compound; system; theory; remark; defect transition level (0/-1) above E_V of GaAs [eV]
missing O atom with added F near the Al2O3-on-Ga-terminated-GaAs(001) interface; 0.1 Å into the amorphous Al2O3 from interface 1, the upper cation-terminated (001) face of GaAs against Al2O3; r²SCAN; "one site in one model; a metastable level in HSE06; the same calculation in HSE06 missed its lab check"; 0.26